First-principles data

When a Mo atom (bonded to 1 C at 1.96 Å, 1 O at 2.22 Å and 6 Mo at 2.58 to 3.31 Å; bonded to the added C; in the electrode's outer plane) at interstitial C (0.3 Å outside the electrode's outer plane) in a stack of Mo(110)/a-SiO2/Mo(110) stack with 1.8 extra O atoms per nm² is calculated with r2SCAN ΔSCF (remark: atoms' shifts narrowly missed their lab check; one small model of the interface; the stack has a lower, rebuilt form), the core-level Mo 3d binding-energy shift (relative to the same atom without the defect) is 0.28 eV.

When a complex of a selenium-for-sulfur substitution and hydrogen in an interstitial position (Se_{S}–H_{i}) in 2H-moly disulfide (2H polytype, at the measured lattice, charge +1, atom: Mo with 5 S at 2.37 to 2.40 Å and 1 Se at 2.53 Å, 2.5 Å from the defect) is calculated with PBEsol ΔSCF on r2SCAN geometries (remark: such values missed their lab check, which had only other elements), the core-level Mo 3d binding-energy shift (relative to the perfect crystal) is 0.37 eV.